Within r2SCAN+rVV10, a (110)-stacked superlattice of perovskite-structured SrTiO₃ and BaTiO₃ (period of 2 + 2 cation planes, relaxed to zero stress) (remark: not checked against measurements) is found to have a formation energy relative to 0.5 perovskite SrTiO₃ + 0.5 perovskite BaTiO₃ of 21.6 meV per formula unit.

The reaction Al-O + NH3 → Al-NH2 + H-O of one molecule with one Al-O bond in amorphous phase of Zr₂Al₂O₇ (for one 1.83 Å Al–O bond chosen for a low-energy transition state, attacked Al bonded to 5 O, leaving O bonded to 2 Al and 1 Zr at 111° and 127° to that bond) was studied in r2SCAN on r2SCAN+rVV10 geometries (remark: not checked against measurements; a learned potential made the glass; the search is unsure in glasses with a metal), where its E(pre-reaction complex) − E(empty glass) − E(free molecule) equals 0.01 eV.

Within DFT (r2SCAN), an O atom (bonded to 1 Ga and 3 Zn; 3.81 Å from the defect) at an O vacancy holding one H (charge -1; as H on metal; the missing O was bonded to 4 Zn; nearest metals Zn at 1.9 Å, Zn at 2.1 Å, Zn at 2.1 Å, Zn at 2.8 Å and Zn at 3.0 Å) in amorphous In-Ga-Zn-O (In:Ga:Zn = 1:1:4) (remark: such values missed their lab check; a learned potential made the glass; it may ionize in a larger cell; metals trap two of the electrons, and in HSE06 such forms are almost never as stable as charge +1) is found to have a nuclear quadrupole coupling constant C_Q of ¹⁷O of -1.45 MHz and an electric field gradient asymmetry parameter of 0.60.

An O atom (bonded to 1 In, 1 Ga and 2 Zn; to 1 In, 1 Ga and 1 Zn without the defect; 3.41 Å from the defect) at interstitial H (charge +1; as a hydroxyl; nearest metals Ga at 2.3 Å, Zn at 2.6 Å, Zn at 2.9 Å, Zn at 3.6 Å and Zn at 3.6 Å) in InGaZnO₄ (amorphous, low density, 5.53 g/cm³) was studied in LAK on r2SCAN geometries (remark: such values missed their lab check; a learned potential made the glass; includes a lasting rearrangement of the glass), where its nuclear quadrupole coupling constant C_Q of ¹⁷O equals -2.74 MHz.

Cu₃Sn (No. 194) (grain-boundary-free, perfectly rough surfaces (p = 0), orientationally averaged) was studied in r2SCAN + a Boltzmann size-effect model (remark: not checked against measurements; its bulk resistivity comes from a calculation that missed its lab check), where its electrical resistivity as a 5 nm thin film at 295 K equals 16.3 uOhm cm, its electrical resistivity as a 10 nm thin film at 295 K equals 11.9 uOhm cm, its electrical resistivity as a 20 nm thin film at 295 K equals 9.51 uOhm cm and its electrical resistivity as a 50 nm thin film at 295 K equals 8.03 uOhm cm.

the gas-phase dissociation CH2FCH2F⁻ (in loosely held pieces) → CH2FCHF⁻ (as loosely held pieces) + H (parent molecule: 1,2-difluoroethane) was studied in ωB97M-V//ωB97X-D3(BJ) (remark: not checked against measurements; the ion is at best metastable; a dipole-bound anion wouldn't show in this basis), where its E_diss at 0 K equals 1.34 eV.

Within PBEsol at r2SCAN's lattice, B on Ga's site next to Mg on Ga's site in wurtzite GaN (P63mc) (charge -1, C1 symmetry, local vibrational mode: the 3rd highest of 8) (remark: may lie within the host's longitudinal optical band) is found to have an ω_harm of 734 cm^-1.

Within DFT-PBEsol, anatase-phase TiO₂ in which 1 Ga and 1 V replace Ti atoms in a cell of 8 formula units (space group P4̄2m, lowest-energy configuration sampled, fully relaxed at zero pressure) (remark: not checked against measurements) is found to have a softest optical mode frequency at Γ (24 atoms per cell, LO-TO splitting not included) of 60 cm^-1 and a highest optic-mode wavenumber at the Brillouin-zone centre (cell of 24 atoms, LO–TO splitting omitted) of 819 cm^-1.

(dimethylamino)trimethylsilane adsorbed on amorphous Al₂O₃ with 7.2×10¹⁴ OH/cm² (surface cell area 1.11 nm²) was studied in r2SCAN+rVV10 (remark: one patch of a glass that a learned potential made; the slab has a lower form), where its dipole moment change per cell upon adsorption (positive end outward = positive) equals 0.49 e Å, its adsorption-energy ZPE correction equals 0.13 eV and its adsorption entropy ΔS_ads at 250 °C and 1 bar, harmonic approximation equals -229 J/(mol K).

Within r2SCAN-D4/SMD//B3LYP-D4, Ga–O scission by 2 HF(aq) in the Ga(OH)₂(H₂O)-OGa(OH)₂(H₂O) cluster representing Ga₂O₃ (pathway with the new ligand coordinating to the metal first, 3 additional explicit waters, preformed etchant complex at 1 mol/L) (remark: this method missed its lab check; the change with temperature is unreliable; the metal has fewer neighbors than in many solids, so may react far more easily than its film; the metal may hold too few waters; ωB97M-V's barriers on metals are below measured ones; forms with a further bridge, which can be much lower, were left out) is found to have a log10 of the per-bond transition state theory rate in s⁻¹ at 80 °C with 1 M preformed etchant complex of 6.6.

a threefold-coordinated Si with two O and one Si neighbours and an unpaired dangling bond, near the SiO₂/Si(110) interface (1.4 Å into the amorphous SiO2 from interface 1, total charge 0, reaction: Si• + H2 → Si-H + H) was studied in DFT (r2SCAN) (remark: one path at one site in one model; the released atom ends up bonded, not free; only H's modes are counted; the same calculation in HSE06 missed its lab check), where its zero-point energy correction to the forward activation energy, with hydrogen equals -0.108 eV, its zero-point energy contribution to the forward reaction barrier for deuterium equals -0.077 eV, its ΔZPE of the reverse barrier with hydrogen equals -0.117 eV, its ZPE correction to the reverse activation energy (D) equals -0.083 eV, its change in reaction energy due to zero-point energy, for hydrogen equals 0.009 eV and its zero-point vibrational energy (ZPVE) correction to the energy of reaction, deuterium case equals 0.006 eV.

Ca/Si co-substituted wurtzite AlN with cation-site fractions of 16.7% Ca and 16.7% Si ((0001) film, equibiaxial strain +1%, one SQS realization, cell contents Al₃₂Ca₈Si₈N₄₈) was studied in DFT (r2SCAN) (remark: the same calculation in r2SCAN+rVV10 missed its lab check), where its ε∞ (E ⊥ c) equals 4.50 and its high-frequency relative permittivity ε∞ along c equals 4.58.